Calculated properties

## amorphous HfSiO4, reaction Hf-O + H2 → Hf-H + H-O of one molecule with one Hf-O bond, at one 2.06 Å bond picked as typical, with the attacked Hf bonded to 6 O, and the leaving O to 3 Hf at angles of 111° and 115° to the bond
PBE0-D3(BJ) on r2SCAN+rVV10 geometries results
remark: the same calculation in r2SCAN+rVV10 missed its lab check on reaction energies; a learned potential made the glass; other bonds change too; the search is unsure in glasses with a metal; the attacked bond doesn't fully break
ΔrE relative to the infinitely separated molecule and glass, negative if exoergic: 1.14 eV

## antiparallel bilayer ZrSe₂ sliding from AbC AcB to AbC BaC stacking, layers pressed together at 4 GPa, registry given from bottom to top, anions as capital letters
optB86b-vdW results
remark: not checked against measurements
cell parameter a (kept at the isolated-layer value): 3.763 Å
change in the potential step ΔV = V(vacuum above) − V(vacuum below): -210.5 mV
switchable vertical polarization in 2D (half the absolute difference in areal dipole density between the two states): 0.932 pC/m
2D elastic stiffness c11 (single layer): 67.9 N/m
2D elastic stiffness c12 (single layer): 13.0 N/m

## As substituting for Si at the (211) twin boundary in C11b MoSi₂, 1 solute atom per 0.85 nm²
RPBE results
remark: not checked against measurements
effect of solute on work of separation, per solute atom, Rice-Wang (positive = cohesion-enhancing, negative = embrittling), ground-state solute site on either fracture surface: -1.20 eV

## gaseous tetramethoxysilane (Si(OMe)4), Si atom (bonded to 4 O), gas phase, single molecule
r2SCAN on r2SCAN+rVV10 geometries results
ground-state Bader charge of Si: 3.19 e
Q_Bader of Si (final state, incl. core-hole charge): 3.42 e

## reaction H2* → 2 H* on Al/Ni-terminated NiAl(110) precovered with 12.8 Al per nm², slab cell with a surface area of 0.94 nm²
rev-vdW-DF2 results
r‡(H–H), breaking bond: 1.10 Å
modulus of the imaginary harmonic frequency of the transition structure on a rigid slab: 1248 cm⁻¹
net QTAIM charge on the adsorbate in the transition state: -0.86 e
ΔE_ZPE‡ for the forward reaction: -0.03 eV

## pristine W(110), SiH2I2 adsorbed on a full inhibitor layer of (dimethylamino)trimethylsilane (bound by SiMe3(NMe2) → SiC5H14N* + ½ H2; 2.0 per nm²), less one molecule per cell,, at a gas pressure of 10 Pa, in a 1.48 nm² simulation cell
transition-state theory on optB88-vdW//r2SCAN+rVV10 results
remark: not checked against measurements; with estimated vibrations
lg θeq for molecular adsorption at 400 °C, with no reactions considered: 0.0

## silicon-doped GaAs (F-43m) with a dopant concentration of 8.1×10²⁰ atoms/cm³ (3.7% of the arsenic replaced), periodic charge-neutral doping, pristine r2SCAN lattice constants, SOC not included
HSE06 on r2SCAN geometries results
remark: this method missed its lab check
Moss–Burstein shift from rigid-band doping of the pure host to the same hole concentration: 0.480 eV
conductivity effective mass of the undoped host with the same number of holes in the rigid-band model: 0.408 m_e
unscreened Drude plasma frequency of the pure host with equivalent rigid-band hole doping: 1.66 eV

## reaction GeF₃I(g) → GeF₂I(g) + F(g)
ωB97M-V//ωB97X-D3(BJ) results
remark: not checked against measurements
bond strength (BDE, 0 K): 5.04 eV

## gas-phase reaction CHCCHCO → CHCCH + CO
RPBE//PBE0-D3(BJ) results
remark: not checked against measurements
reaction enthalpy at 298 K: 219.4 kJ mol⁻¹

## gaseous Co(CO)(NO)(CNMe), name: carbonyl(methyl isocyanide)(nitrosyl)cobalt
B2GP-PLYP-D3(BJ)//ωB97X-D3(BJ) results
remark: not checked against measurements; the double hybrid and the other functionals disagree
AEA: 0.34 eV
anion VDE: 0.96 eV

## BPSG with an atomic ratio B:P:Si = 3:2:14 (modeled as Si₂₈B₆P₄O₇₅), one NO molecule, lowest-energy solute site in one amorphous cell, centred 2.76 Å from the nearest atom of the solute-free host, minimum solute–host separation r(N–O) = 2.68 Å
PBE0-D3(BJ) on r2SCAN+rVV10 geometries results
remark: not checked against measurements; the glass is a bond-switching model; the search can miss sites where the gas takes an electron or reacts
binding energy of the dissolved species in the host (free gas as zero, negative if bound): -0.24 eV

## Si(100)-(2×1) with one F on each dimer atom and adsorbed SiH₂I₂, coverage 0.85 per nm², reacted: split into SiH2FI (with F from the surface, unbound) and I (on Si), 1 I-Si bond opened
ωB97M-V//r2SCAN+rVV10 results
remark: not checked against measurements; other products may be lower
reactive chemisorption energy, gas-phase reference (negative = exothermic): -0.99 eV

## pristine Cu(111), reaction HfI4 → HfI4* (between the inhibitors) at a full inhibitor layer of acetylacetone (enol) (bound by Hacac → C5H7O2* + ½ H2; 2.7 per nm²), at a gas pressure of 10 Pa, in a 1.48 nm² simulation cell
transition-state theory on r2SCAN+rVV10 results
remark: not checked against measurements; from a constrained structure, not a true saddle; the inhibitors move aside, over an unknown barrier; the top may be a constrained point on the way into the layer; with estimated vibrations
log10(r_net / s⁻¹) per site at 150 °C, competing reactions neglected: 0.5
log10(r_net / s⁻¹) per site at 250 °C, competing reactions neglected: 0.0
log10(r_net / s⁻¹) per site at 350 °C, competing reactions neglected: -0.3

## CH₃CCH* dissociation to CH₃CC* + H* at the (101̄5) surface of ruthenium
harmonic transition-state theory on RPBE//rev-vdW-DF2 results
log10 of the rate constant of the forward reaction in s⁻¹ at 200 °C: 12.3
log10 of the rate constant of the forward reaction in s⁻¹ at 300 °C: 12.5
log10 of the rate constant of the forward reaction in s⁻¹ at 400 °C: 12.6
log10 kb (s⁻¹ per site, unit coverages) at 300 °C: 6.8
log10 of the reactive sticking coefficient at 300 °C: 0.0

## splitting of chemisorbed HCO into adsorbed CH and an oxygen adatom on Si-terminated TaSi₂(101̄2)
RPBE//rev-vdW-DF2 results
remark: not checked against measurements; the surface itself rearranges
energy of reaction with all species adsorbed separately: -1.83 eV

## electron ionization of gaseous CoH(CO)₃ with neutral loss of CoH(CO)₂ to leave CO⁺ and 2 free electrons
ωB97M-V//ωB97X-D3(BJ) results
remark: not checked against measurements; unsure, as CCSD(T) disagrees; the double hybrid and the other functionals disagree
thermodynamic threshold (T = 0 K): 15.33 eV

## perovskite SrTiO₃ with 3 Sr replaced by Ba in a supercell of 4 formula units, lowest arrangement found, (001) film clamped to the lattice of SrMoO3, space group Pm, pseudocubic axes a ≤ b, single domain at 0 K and fixed strain
r2SCAN+rVV10 with PBEsol's Born charges and ε∞ results
remark: this method missed its lab check; functionals disagree over twofold along one direction; for one orientation of the dopants; the cell is polar, so this may be a frozen ferroelectric's response; omits the quantum motion that keeps real SrTiO3 non-polar
minimum principal static relative permittivity: 37.5
principal static dielectric constant ε2 (ε1 ≤ ε2 ≤ ε3): 88.6
static dielectric constant κ along the highest-permittivity principal axis: 125

## O vacancy near the interface of amorphous Al₂O₃ on cubic bixbyite In₂O₃(001), 0.0 Å into the bixbyite In2O3 from interface 1, total charge +1, reaction: H in the O vacancy → the vacancy + H on a nearby anion
r2SCAN + transition-state theory with a kT/h prefactor results
remark: one path at one site in one model; not checked against measurements
decadic logarithm of the forward rate constant in 1/s, corrected for zero-point energy, at 125 °C: -11.0
decadic logarithm of the forward rate constant in 1/s, corrected for zero-point energy, at 400 °C: -1.0

## single O₂ molecule in an interstitial position in amorphous 2:1 In-Zn oxide, at a site beside a void where it rests at charge 0 as a triplet O2 molecule, with O bonded to Zn at 2.33 Å, and O bonded to Zn at 2.35 Å, Fermi level at the conduction band minimum, against O2 gas
HSE06 results
remark: a learned potential made the glass; not checked against measurements, and a related check on crystals missed; without dispersion; one site in one model
formation energy in charge state 0: 1.32 eV

## cerium-doped Hf₀.₅Zr₀.₅O₂ in the polar Pca2_1 phase, Ce on 3.12% of cation sites, fully relaxed, single Zr₁₆Hf₁₅CeO₆₄ SQS
HSE06 results
average low-frequency dielectric constant at constant strain: 23.4
low-frequency dielectric constant along [100], the long axis, at constant strain: 20.2
κ along b (static, fixed strain): 25.2
static dielectric constant along the polar c axis at fixed strain: 24.7

## the reaction Ti(NH3)Br* → Ti(HBr)(NH2)* on N/Ti-terminated TiN(100)
optB88-vdW//rev-vdW-DF2 results
remark: this method puts whole depositions too far uphill
energy of reaction with all species adsorbed separately: 1.46 eV

## gas-phase dissociative ionization e⁻ + InMe2I → InMe2 + I⁺ + 2 e⁻
r2SCAN-D4//ωB97X-D3(BJ) results
remark: not checked against measurements
thermodynamic threshold (T = 0 K): 13.53 eV

## IrCl₂* dissociation to IrCl* + Cl* at the (111) surface of iridium
harmonic transition-state theory on rev-vdW-DF2 results
remark: this method missed its lab check on barriers; a bond is so stretched that an adsorbate may be little more than its pieces
log10 of the rate constant of the forward reaction in s⁻¹ at 200 °C: 10.1
log10 of the rate constant of the forward reaction in s⁻¹ at 300 °C: 10.5
log10 of the rate constant of the forward reaction in s⁻¹ at 400 °C: 10.8

## gaseous TeBr3⁻, anion of: tellurium tribromide
ωB97M-V//ωB97X-D3(BJ) results
lowest-energy spin multiplicity: 1

## Ne–Zn pair (neutral atoms, isolated), state: lowest found, ratio: interaction energy / unscreened nuclear repulsion energy
scalar-relativistic r2SCAN results
remark: not checked against measurements
φ(r = 0.15 Å): 0.351
φ(r = 0.2 Å): 0.267
φ(r = 0.25 Å): 0.212
φ(r = 0.3 Å): 0.169
φ(r = 0.35 Å): 0.133
φ(r = 0.4 Å): 0.105

## a-Al₂O₃ (7.2 OH/nm²), reaction O-H* + MoOCl4 → O-MoOCl3* + HCl at a full inhibitor layer of butylphosphonic acid (bound by BuPO3H2 + OH* → PC4H10O3* + H2O; 5.4 per nm²), in-plane cell area 1.11 nm²
HSE06-D3(BJ)//r2SCAN+rVV10 results
remark: not checked against measurements; from a constrained structure, not a true saddle; one patch of a glass that a learned potential made; the reference layer relaxed to a lower form; the slab has a lower form
ΔE‡ relative to the separated reactants: 8.68 eV
activation barrier relative to the adsorbed state: 9.26 eV
change in transition-state energy on inhibition, inhibited minus uninhibited, most favourable site on each surface: 10.06 eV

## InGaZnO₄ quenched into the amorphous state at 270 K ps⁻¹, O atom (bonded to 1 In, 1 Ga and 1 Zn at 1.84 to 2.09 Å), melt-quench model no. 5, without defects
LAK on r2SCAN geometries results
remark: such values missed their lab check; a learned potential made the glass
¹⁷O quadrupole coupling constant (C_Q): 3.76 MHz

## the Si adatom on Si-terminated CsCl-type RuSi(210), ideal cut, lowest-energy termination
r2SCAN + transition-state theory with r2SCAN vibrations results
remark: this method missed its lab check on pure metals' adatoms; this ideal face wouldn't be stable in equilibrium
log₁₀(D⊥ / cm² s⁻¹) of the defect at 300 °C, perpendicular to [001]: -11.7

## gaseous Se(CF3), name: (trifluoromethyl)selenium
CCSD(T)//ωB97X-D3(BJ) results
remark: not checked against measurements
ionization energy without geometry relaxation: 10.20 eV
adiabatic ionization energy (AIE): 9.95 eV
vertical EA: 2.79 eV
AEA: 2.96 eV
anion VDE: 3.13 eV

## hydroxylated (101) face of α-cristobalite (SiO₂) bearing 4.9 Q³ silanols per nm², etch step (*O)3ZrF + HF(g) + H2O(g) → (*O)2ZrF2···*OH + H2O(g) (HF adding across the Zr-O back bond, with H2O as the proton's relay; Zr in place of the reacting Si atom), A_cell = 1.63 nm²
r2SCAN+rVV10 results
remark: not checked against measurements; a better way to the gas may need less
desorption energy of the gas-phase product: 0.86 eV

## β-Ga₂O₃ (010) surface without adsorbates, surface Ga atom (bonded to 3 O; 0.4 Å below the surface's top heavy atom; one of 4 alike)
r2SCAN ΔSCF on r2SCAN+rVV10 geometries results
remark: its lab check passed, but had no case like this; the surface is metastable, as it has a lower form; its calibration, in a metal, may not carry over
Ga 2p3/2 BE (vs. E_vac, one-point calibration to experiment): 1123.61 eV

## β-Si₃N₄, titanium interstitial (Tiᵢ), energetically preferred configuration in each charge state
HSE06 results
remark: the supercell may bias an open shell's anisotropy; not checked against measurements
lowest principal value of the elastic dipole tensor for q = +2, EF = E_VBM (positive = expansive): 1.3 eV
second-largest principal value of the elastic dipole tensor Pij at q = +2 with the Fermi level at the valence band edge (positive sign for expansion): 5.8 eV
maximum eigenvalue of the elastic dipole tensor Pij for q = +2 and EF = E_VBM (positive = expansive): 5.8 eV